Compound  Symmetry  Case  Functional  Result  expt.
Ga2PAs  P3m1  -3% biaxial strain in the (10-10) plane  PET-OMat-S (machine-learned potential)  lowest zone-center optical phonon frequency (negative if imaginary) 55.27 1/cm  -
Li3PS4  I-42m  -  PBEsol  lowest zone-center optical phonon frequency (negative if imaginary) 90.79 1/cm  -
H2NiO2  P-3m1  (0001) biaxial strain, ε = +0.75%  rev-vdW-DF2  lowest zone-center optical phonon frequency (negative if imaginary) 311.6 1/cm  -
CdSe  -  sheet  PET-OMat-S (machine-learned potential)  lowest zone-center optical phonon frequency (negative if imaginary) 49.51 1/cm  -
WGe2  I4/mmm  under an applied pressure of 3 GPa  PBE  lowest zone-center optical phonon frequency (negative if imaginary) 167.9 1/cm  -
ordered Cd0.25Zn0.75S  P3m1  -  LDA  lowest zone-center optical phonon frequency (negative if imaginary) 40.85 1/cm  -
Ge5SnN8  Pm  -  PBE  lowest zone-center optical phonon frequency (negative if imaginary) 85.08 1/cm  -
WMnZnAl9  P-6m2  -  SevenNet-0 (machine-learned potential)  lowest zone-center optical phonon frequency (negative if imaginary) -46.15 1/cm  -
Ba2TiPbO6  Amm2  -  MACE-MPA-0 (machine-learned potential)  lowest zone-center optical phonon frequency (negative if imaginary) 67.63 1/cm  -
moschelite (HgI)  -  -  rev-vdW-DF2  lowest zone-center optical phonon frequency (negative if imaginary) 26.38 1/cm  -
Ga2ScAlO6  R3  -  SevenNet-0 (machine-learned potential)  lowest zone-center optical phonon frequency (negative if imaginary) 162.7 1/cm  -
SnSi3C2Ge2  Cmm2  -  GFN1-xTB (tight binding)  lowest zone-center optical phonon frequency (negative if imaginary) 26.22 1/cm  -
Mg2FeH6  Fm-3m  -  r²SCAN  lowest zone-center optical phonon frequency (negative if imaginary) 183.6 1/cm  -
antiperovskite La3InO  Pm-3m  -  MACE-MPA-0 (machine-learned potential)  lowest zone-center optical phonon frequency (negative if imaginary) 64.56 1/cm  -
LaFe5  P6/mmm  -  PBEsol  lowest zone-center optical phonon frequency (negative if imaginary) 90.43 1/cm  -
SnCdSSe  -  sheet  LDA  lowest zone-center optical phonon frequency (negative if imaginary) 59.39 1/cm  -
YInN2  P4/mmm  -  PET-OMAD-S (machine-learned potential)  lowest zone-center optical phonon frequency (negative if imaginary) 118.5 1/cm  -
ordered Sn0.25Ge0.75  P-4m2  -  PBEsol  lowest zone-center optical phonon frequency (negative if imaginary) 61.65 1/cm  -
rutile (TiO2)  -  under an applied pressure of 4.5 GPa  rigid-ion Morse (force field)  lowest zone-center optical phonon frequency (negative if imaginary) 219.5 1/cm  -
ordered Mg2Si0.5Ge0.5  R-3m  -  PET-MAD-S 1.6 (machine-learned potential)  lowest zone-center optical phonon frequency (negative if imaginary) 114.2 1/cm  -
rutile MgF2  P42/mnm  (001) biaxial strain, ε_∥ = +1%, ε_⊥ = 0  PBEsol  lowest zone-center optical phonon frequency (negative if imaginary) 92.13 1/cm; mean clamped-ion dielectric constant 1.994; isotropically averaged refractive index n(λ → ∞) 1.412; birefringence (n_e − n_o) 0.011  unstrained MgF2 (P42/mnm): refractive index = 1.38 (approximate), size of the birefringence = 0.012 (single crystal, at 589.3 nm); unstrained MgF2 (rutile, P42/mnm): electronic permittivity = 1.91
antiperovskite Na3OI  -  (001) biaxial strain, ε = -2.4%  PBE  lowest zone-center optical phonon frequency (negative if imaginary) 97.87 1/cm; mean clamped-ion dielectric constant 3.675; isotropically averaged refractive index n(λ → ∞) 1.917; birefringence (n_e − n_o) 0.013  -
galena (PbS)  Fm-3m  +1.2% shear strain between [001] and [110]  PBE  lowest zone-center optical phonon frequency (negative if imaginary) 35.44 1/cm  -
Ga2AlPAs2  P3m1  (11-20) biaxial strain, ε = +1.5%  r²SCAN  lowest zone-center optical phonon frequency (negative if imaginary) 61.56 1/cm  -
ordered AlP0.25As0.75  P3m1  -  GFN1-xTB (tight binding)  lowest zone-center optical phonon frequency (negative if imaginary) 40.37 1/cm  -
ZrTiO4  Pc  -  PBE  lowest zone-center optical phonon frequency (negative if imaginary) 135.5 1/cm; mean clamped-ion dielectric constant 6.083; isotropically averaged refractive index n(λ → ∞) 2.466  ZrTiO4 (Pbcn): refractive index = 2.2 (film, at 500 nm)
hexagonal LiO  -  (0001) biaxial strain, ε = +0.75%  PBEsol  lowest zone-center optical phonon frequency (negative if imaginary) 133.6 1/cm; mean clamped-ion dielectric constant 3.201; isotropically averaged refractive index n(λ → ∞) 1.789; birefringence (n_e − n_o) 0.328  -
PtS2  -  two-dimensional crystal, both in-plane lattice constants changed by +4.8%  LDA  lowest zone-center optical phonon frequency (negative if imaginary) 286.2 1/cm  -
GaAlNP  P3m1  -  PBEsol  lowest zone-center optical phonon frequency (negative if imaginary) 108.7 1/cm  -
ScLaTiAlO6  R3  -  SevenNet-l3i5 (machine-learned potential)  lowest zone-center optical phonon frequency (negative if imaginary) 114.7 1/cm  -
WMoS2Se2  P3m1  (0001) biaxial strain, ε_∥ = +2.4%, ε_⊥ = 0  GFN1-xTB (tight binding)  lowest zone-center optical phonon frequency (negative if imaginary) 18.72 1/cm  -
AuGaPAs  Pmm2  -  PBEsol  lowest zone-center optical phonon frequency (negative if imaginary) 60.99 1/cm  -